Task: estimate the r2SCAN result for Mn_Ti in TiRuPtAl (#99) (1-in-8 replacement).
Answer: density of states within about 0.4 eV of the Fermi energy 0.374 states/eV per atom, spin polarisation near the Fermi level 4.61 %, net μ_spin per cell 5.11 μB and highest spin magnetic moment among all atomic sites 4.123 μB

Q: What does r2SCAN give for MgTiAuAg (#216)?
A: The density of states within about 0.4 eV of the Fermi energy is 0.575 states/eV per atom.

Task: estimate the HSE06 result for Ti2MoWAg6Al6 (#69).
Answer: density of states within about 0.4 eV of the Fermi energy 0.518 states/eV per atom

Task: estimate the r2SCAN result for Ni2Si3 (P-4c2).
Answer: density of states within about 0.4 eV of the Fermi energy 0.362 states/eV per atom

Task: estimate the BEEF-vdW result for HfZrTi2Nb4Ge4 (Amm2).
Answer: density of states within about 0.4 eV of the Fermi energy 0.574 states/eV per atom

Q: What does r2SCAN give for Ga_Al (8-fold site) in CoAgAl3 (#156) (1-in-18 replacement)?
A: The density of states within about 0.4 eV of the Fermi energy is 0.299 states/eV per atom.

Task: estimate the HSE06 result for Y3Zn9Al2 (#12).
Answer: density of states within about 0.4 eV of the Fermi energy 0.372 states/eV per atom

Task: estimate the MS-B86bl result for neutral Va_Ta in Hf2TaMoSi2 (#26) (24-atom supercell).
Answer: density of states within about 0.4 eV of the Fermi energy 0.423 states/eV per atom

Q: What does vdW-DF-C09 give for neutral Va_Ti in TiMoN (#129) (24-atom supercell)?
A: The density of states within about 0.4 eV of the Fermi energy is 0.531 states/eV per atom.

Task: estimate the HSE03 result for neutral Va_W in V3WMo4 (#123) (32-atom supercell).
Answer: density of states within about 0.4 eV of the Fermi energy 0.638 states/eV per atom

Task: estimate the r2SCAN+rVV10 result for Cd_Zn (12-fold site) in Sc2Cu2Zn3 (#12) (1-in-12 replacement).
Answer: density of states within about 0.4 eV of the Fermi energy 0.559 states/eV per atom

Q: What does HSE06 give for Ti2W2AlC3 (#187)?
A: The density of states within about 0.4 eV of the Fermi energy is 0.388 states/eV per atom.

Q: What does r2SCAN+rVV10 give for Ga substituting for Cd (next to 1 Se and 5 Te) in Cd2SeTe (P4/nmm) (25% Ga)?
A: The density of states within about 0.4 eV of the Fermi energy is 0.143 states/eV per atom.

Q: What does HSE06 give for neutral Va_Ga in ScV2Ga4 (#139) (28-atom supercell)?
A: The density of states within about 0.4 eV of the Fermi energy is 0.439 states/eV per atom.

Q: What does OFR2 give for Pb_Ir (site 2 of 2) in TaIr (#51) (1-in-12 replacement)?
A: The density of states within about 0.4 eV of the Fermi energy is 0.731 states/eV per atom.

Task: estimate the PBEsol result for neutral Va_Ba (site 2 of 2) in Ba3Zn4Ge2 (#12) (27-atom supercell).
Answer: density of states within about 0.4 eV of the Fermi energy 0.579 states/eV per atom

Q: What does PBEsol give for neutral Va_Pd (site 3 of 3) in Pd5Ag (#123) (54-atom supercell)?
A: The density of states within about 0.4 eV of the Fermi energy is 1.394 states/eV per atom.

Task: estimate the r2SCAN result for a neutral Zn interstitial in Y2ScZn (P4mm) (32-atom cell).
Answer: density of states within about 0.4 eV of the Fermi energy 1.111 states/eV per atom

Task: estimate the LDA result for Ti3Ir2NiGa3 (P-62m).
Answer: density of states within about 0.4 eV of the Fermi energy 0.497 states/eV per atom

Q: What does mBEEF give for a vanadium-on-silicon substitution in Co3Si (#194) (1-in-6 replacement)?
A: The density of states within about 0.4 eV of the Fermi energy is 0.878 states/eV per atom.

Q: What does r2SCAN give for Pd_Si in L21 MnCo2Si (1-in-8 replacement)?
A: The density of states within about 0.4 eV of the Fermi energy is 0.396 states/eV per atom, the net μ_spin per cell is 42 μB and the highest spin magnetic moment among all atomic sites is 3.267 μB.

Q: What does PBEsol give for PtPd3Te8 (#164)?
A: The density of states within about 0.4 eV of the Fermi energy is 0.451 states/eV per atom.

Q: What does MS-B86bl give for Se substituting for P (next to 3 Fe and 6 Ti) in TiFeP (P-62m) (1 in 9)?
A: The density of states within about 0.4 eV of the Fermi energy is 0.653 states/eV per atom.

Task: estimate the HSE06+D3(BJ) result for a neutral Te-on-S antisite (site 1 of 7) in Nb2W2S7Te (P3m1) (36-atom cell).
Answer: density of states within about 0.4 eV of the Fermi energy 0.376 states/eV per atom

Q: What does r2SCAN give for BaRuRhP2 (I-4m2)?
A: The density of states within about 0.4 eV of the Fermi energy is 0.361 states/eV per atom.

Task: estimate the r2SCAN+D3(BJ) result for Ta4VN5 (#187).
Answer: density of states within about 0.4 eV of the Fermi energy 0.073 states/eV per atom

Task: estimate the optPBE-vdW result for La_Hf (8-fold site) in Hf5Ge3 (#193) (1-in-20 replacement).
Answer: density of states within about 0.4 eV of the Fermi energy 0.571 states/eV per atom

Q: What does r2SCAN give for Ag substituting for Pd in Rh7Pd (Fm-3m) (1 in 4)?
A: The density of states within about 0.4 eV of the Fermi energy is 1.478 states/eV per atom.

Task: estimate the PBEsol result for Au_Pd (next to 6 Ni and 6 Pd) in Co7Pd2Ni5 (#156) (dopant: Au, 25%).
Answer: density of states within about 0.4 eV of the Fermi energy 1.210 states/eV per atom, spin polarisation near the Fermi level -60.59 %, net μ_spin per cell 30.12 μB and highest spin magnetic moment among all atomic sites 1.792 μB

Task: estimate the SOGGA result for Bi_Fe (site 1 of 2) in triiron tetraoxide (Fe3O4) (#38) (1-in-18 replacement).
Answer: density of states within about 0.4 eV of the Fermi energy 0.618 states/eV per atom, spin polarisation near the Fermi level -7.44 %, net μ_spin per cell 5.078 μB and highest spin magnetic moment among all atomic sites 3.663 μB

Task: estimate the BEEF-vdW result for CaAgF4 (#140).
Answer: density of states within about 0.4 eV of the Fermi energy 0.443 states/eV per atom

Q: What does HSE06 give for O_N in ScHfN2 (#194) (1-in-16 replacement)?
A: The density of states within about 0.4 eV of the Fermi energy is 0.240 states/eV per atom.